{"compound": "ordered Co₂Ge₀.₅Si₀.₅", "space_group": "P6̄m2, #187", "method": "LDA", "electronic density of states near the Fermi level (within about 0.2 eV) [states/eV per atom]": 1.017}
{"compound": "Ag₅CuSn₂", "space_group": "Pmm2, #25", "system": "uniaxial [010] strain of -1%", "method": "r2SCAN", "electronic density of states near the Fermi level (within about 0.2 eV) [states/eV per atom]": 0.264, "E(ε) − E(0) [meV atom⁻¹]": 0.519, "uniaxial normal stress (compression negative) [GPa]": -0.798}
{"compound": "AuNiPdSn", "space_group": "P3m1, #156", "system": "(112̄0) plane strained biaxially by -1.2%", "method": "r2SCAN", "electronic density of states near the Fermi level (within about 0.2 eV) [states/eV per atom]": 0.466, "average Fermi velocity [10⁵ m/s]": 5.173}
{"compound": "hcp Hf", "space_group": "P63/mmc", "system": "at 3 GPa", "method": "r2SCAN", "electronic density of states near the Fermi level (within about 0.2 eV) [states/eV per atom]": 0.660, "average Fermi velocity [10⁵ m/s]": 4.274}
{"compound": "CaIrO3", "space_group": "Cmcm", "system": "+0.5% biaxial strain in the (001) plane", "method": "RPBE", "electronic density of states near the Fermi level (within about 0.2 eV) [states/eV per atom]": 0.603, "spin polarisation near the Fermi level [%]": -8.25, "maximum atom-resolved spin moment [Bohr magnetons]": 0.289}
{"compound": "Na₂TiWO₆", "space_group": "P4/mmm, #123", "method": "LDA", "electronic density of states near the Fermi level (within about 0.2 eV) [states/eV per atom]": 0.069}
{"compound": "CuZnS₂", "space_group": "P3m1, #156", "system": "(0001) plane strained biaxially by +1%", "method": "r2SCAN", "electronic density of states near the Fermi level (within about 0.2 eV) [states/eV per atom]": 0.477, "average Fermi velocity [10⁵ m/s]": 3.876, "E(ε) − E(0) [meV atom⁻¹]": 1.751, "average in-plane stress (tensile positive) [GPa]": 1.515}
{"compound": "Ga₂NP", "space_group": "P3m1, #156", "system": "uniaxial [0001] strain of -1.2%", "method": "WC", "electronic density of states near the Fermi level (within about 0.2 eV) [states/eV per atom]": 0.078}
{"compound": "CuCo₇", "space_group": "P4/mmm, #123", "method": "PBE", "electronic density of states near the Fermi level (within about 0.2 eV) [states/eV per atom]": 1.129, "spin polarisation near the Fermi level [%]": -73.24, "maximum atom-resolved spin moment [Bohr magnetons]": 1.664}
{"compound": "Fe₂CoPd", "space_group": "Pmmm, #47", "method": "PBE", "electronic density of states near the Fermi level (within about 0.2 eV) [states/eV per atom]": 0.986, "average Fermi velocity [10⁵ m/s]": 2.905, "spin polarisation near the Fermi level [%]": -69.54, "maximum atom-resolved spin moment [Bohr magnetons]": 2.728}
{"compound": "MoReSe₄", "space_group": "P6̄m2, #187", "method": "LDA", "electronic density of states near the Fermi level (within about 0.2 eV) [states/eV per atom]": 0.622, "maximum atom-resolved spin moment [Bohr magnetons]": 0.011}
{"compound": "VN", "space_group": "P63/mmc", "system": "on the lattice of MoN", "method": "PBEsol", "electronic density of states near the Fermi level (within about 0.2 eV) [states/eV per atom]": 0.465, "average Fermi velocity [10⁵ m/s]": 2.643}
{"compound": "Cu₂AuSb", "space_group": "F4̄3m, #216", "method": "PBE", "electronic density of states near the Fermi level (within about 0.2 eV) [states/eV per atom]": 0.469, "average Fermi velocity [10⁵ m/s]": 5.575}
{"compound": "MgCNi₃", "space_group": "Pm3̄m, #221", "method": "PBE", "electronic density of states near the Fermi level (within about 0.2 eV) [states/eV per atom]": 0.868}
{"compound": "ScVGe₄", "space_group": "F222, #22", "system": "(010) plane strained biaxially by -0.5%", "method": "PBE", "electronic density of states near the Fermi level (within about 0.2 eV) [states/eV per atom]": 0.441, "E(ε) − E(0) [meV atom⁻¹]": 0.876, "average in-plane stress (tensile positive) [GPa]": -1.489}
{"compound": "Sc₂CuGeN₄", "space_group": "P6̄m2, #187", "system": "in the Sc₂CuSiN₄ lattice", "method": "LDA", "electronic density of states near the Fermi level (within about 0.2 eV) [states/eV per atom]": 0.424}
{"compound": "WAsBr", "space_group": "P-6m2", "system": "at 6 GPa", "method": "PBE+D3(BJ)", "electronic density of states near the Fermi level (within about 0.2 eV) [states/eV per atom]": 0.704}
{"compound": "ThB₆", "space_group": "Pm3̄m, #221", "system": "(001) plane strained biaxially by -1.6%", "method": "r2SCAN+SOC", "electronic density of states near the Fermi level (within about 0.2 eV) [states/eV per atom]": 0.200, "E(ε) − E(0) [meV atom⁻¹]": 9.260, "average in-plane stress (tensile positive) [GPa]": -9.704}
{"compound": "Ti2HfCN2", "space_group": "Immm", "system": "-1.6% biaxial strain in the (100) plane", "method": "PBEsol", "electronic density of states near the Fermi level (within about 0.2 eV) [states/eV per atom]": 0.312, "E(ε) − E(0) [meV atom⁻¹]": 10.16, "average in-plane stress (tensile positive) [GPa]": -10.03}
{"compound": "HfVO4", "space_group": "R-3m", "method": "SCAN", "electronic density of states near the Fermi level (within about 0.2 eV) [states/eV per atom]": 0.446, "spin polarisation near the Fermi level [%]": 100, "maximum atom-resolved spin moment [Bohr magnetons]": 1.125}
{"compound": "Mn₃CuZn₄", "space_group": "Cmmm, #65", "system": "under +3.6% shear between [010] and [001]", "method": "PBEsol", "electronic density of states near the Fermi level (within about 0.2 eV) [states/eV per atom]": 0.659, "spin polarisation near the Fermi level [%]": -46.50, "maximum atom-resolved spin moment [Bohr magnetons]": 2.725, "E(ε) − E(0) [meV atom⁻¹]": 3.449, "shear stress σs [GPa]": 2.446}
{"compound": "Th₂Pd", "space_group": "I4/mcm, #140", "system": "in the Th₂Cu lattice", "method": "r2SCAN", "remark": "doubtful", "electronic density of states near the Fermi level (within about 0.2 eV) [states/eV per atom]": 1.032}
{"compound": "Nb₂ZrRe", "space_group": "P2/m, #10", "method": "PBEsol", "electronic density of states near the Fermi level (within about 0.2 eV) [states/eV per atom]": 0.966, "average Fermi velocity [10⁵ m/s]": 4.439}
{"compound": "InLiO", "space_group": "P4/mmm, #123", "method": "LDA", "electronic density of states near the Fermi level (within about 0.2 eV) [states/eV per atom]": 0.154}